DFT results

According to PET-OMat-S (machine-learned potential), Mo11Cr (Cmmm, orthorhombic) (remark: without LO-TO splitting) has a highest-frequency Γ mode without LO–TO splitting of 246 cm⁻¹.

According to SevenNet-l3i5 (machine-learned potential), Ti2CoPd3Ge3 (Amm2, orthorhombic) (remark: without LO-TO splitting) has a highest-frequency Γ mode without LO–TO splitting of 259 cm⁻¹.

At the PET-OMAD-S (machine-learned potential) level, HfRhSn (Pnma, orthorhombic) (remark: without LO-TO splitting) shows a highest-frequency Γ mode without LO–TO splitting of 213 cm⁻¹.

According to r²SCAN, Ba3Zn2Ge2 (Immm, orthorhombic) (remark: without LO-TO splitting) has a highest-frequency Γ mode without LO–TO splitting of 173 cm⁻¹.

At the MACE-MPA-0 (machine-learned potential) level, Lu2AsBi (P4/nmm, tetragonal) (remark: without LO-TO splitting) shows a highest-frequency Γ mode without LO–TO splitting of 219 cm⁻¹.

At the GGA-PBEsol level, ordered Ba0.5Ca0.5Zn (R3m, rhombohedral) (remark: without LO-TO splitting) shows a highest-frequency Γ mode without LO–TO splitting of 177 cm⁻¹.

At the PET-OMat-S (machine-learned potential) level, TiTaGe (P4/nmm, tetragonal) (remark: without LO-TO splitting) shows a highest-frequency Γ mode without LO–TO splitting of 260 cm⁻¹.

At the HSE06 level, Zr3HfCN3 (P4/mmm, tetragonal) (remark: without LO-TO splitting) shows a highest-frequency Γ mode without LO–TO splitting of 571 cm⁻¹.